(0001) face of beta-Si3N4 carrying 6.0 NH2 sites and 6.0 NH sites per nm², band of the bend of NH bonded to two Si (mixed with the torsion of NH2 bonded to Si; the lower in wavenumber of 2 such; one mode per cell) at the reacting site after the step N-H* + HfCl4 → N-HfCl3* + HCl, simulation cell of 1.5 nm²
functional: PBEsol
remark: not checked against measurements; the product may have lower forms
infrared intensity (per cell, field normal to the surface): 0.0 km/mol

α-cristobalite SiO2(101) with 4.9 single silanols per nm², band of the bend of CH bonded to two C and Ru (mixed with the C-C stretch of CH bonded to two C and Ru; the 3rd highest in wavenumber of 6 such; 2 modes per cell) at the reacting site before the step O-Ru(C5H5)(CO)2* + H2O → O-Ru(OH)(CO)2* + CpH (earlier: RuCpEt(CO)2 binds at O-H and loses Et as C2H6), 1.6 nm² cell
functional: PBEsol
remark: not checked against measurements
infrared intensity (per cell, field normal to the surface): 2.8 km/mol

clean Ru(0001), band of the antisymmetric N-H stretch of NH2 bonded to two Ru (2 modes per cell) at the reacting site after the step N2H4 → NH2* + NH2* (N2H4 dissociates at its N-N bond), simulation cell of 1.0 nm²
functional: PBEsol
remark: not checked against measurements; the product may have lower forms
infrared intensity (per cell, field normal to the surface): 0.0 km/mol

clean Ta(110), band of the bend of CH bonded to two C and two Ta (mixed with the skeletal bend at CH bonded to two C and two Ta; the 9th highest in wavenumber of 9 such; one mode per cell) at the reacting site after the step RuCp2 → Ru(C5H5)* + C5H5*, simulation cell of 1.2 nm²
functional: PBEsol
remark: not checked against measurements; the product may have lower forms
infrared intensity (per cell, field normal to the surface): 1.1 km/mol

amorphous InGaZnO4 with a surface OH density of 6.9 nm⁻², band of the bend of OH bonded to Ga (one mode per cell) at the reacting site before the step O-H* + SiH3(NiPr2) → O-SiH3* + HNiPr2, simulation cell of 1.2 nm²
functional: PBEsol
remark: not checked against measurements; one small patch, and a learned potential made the glass
infrared intensity (per cell, field normal to the surface): 18 km/mol

Si0.75Ge0.25(001)-2×1 (clean), band of the Si-H stretch of SiH bonded to Ge and two Si (one mode per cell) at the reacting site after the step SiH2Cl2(g) → SiHCl2* + H* (at the two atoms of one dimer (bare Si and bare Si)), simulation cell of 2.4 nm²
functional: r2SCAN+rVV10
remark: not checked against measurements; the product may have lower forms
infrared intensity (per cell, field normal to the surface): 9.7 km/mol

clean Si(001)-2×1, band of the rock of SiH2 bonded to C and Si (mixed with the motion of the slab's own bonds; one mode per cell) at the reacting site after the step SiH3CH3(g) → SiH2CH3* + H* (at the two atoms of one dimer (bare Si and bare Si)), 2.4 nm² cell
functional: PBEsol
remark: not checked against measurements; the product may have lower forms
infrared intensity (per cell, field normal to the surface): 0.1 km/mol

clean Ir(111), band of the symmetric Ru-C stretch of CH bonded to two C and Ru (one mode per cell) at the reacting site after the step Ru(EtCp)2 → C14H17Ru* + H* (Ru(EtCp)2 dissociates at a C-H bond of an ethyl's CH3), simulation cell of 1.0 nm²
functional: PBEsol
remark: not checked against measurements; the product may have lower forms
infrared intensity (per cell, field normal to the surface): 10 km/mol